DFT results

* gas-phase dissociation C6F14 → n-C4F9 + C2F5, parent molecule: perfluorohexane: B2GP-PLYP-D3(BJ)//ωB97X-D3(BJ) (remark: not checked against measurements) energy required to break the bond at T = 0 K 3.53 eV
* α-aluminum oxide (R-3c), zinc interstitial defect: r2SCAN with HSE06 band edges (remark: a lower state may be missing) ZPL energy for hole capture by the 0 charge state 6.57 eV, E<sub>rel</sub> (h⁺ capture at q = 0) 1.63 eV, mean phonon energy E<sub>ph</sub> for capture of a hole by the 0 charge state 77 meV, lower bound to the Huang-Rhys S factor for hole capture at a centre in charge state 0 21.1, classical NMP hole-capture barrier (initial charge state 0) 3.75 eV, FWHM at room temperature of the luminescence from hole capture by a centre of charge 0 0.88 eV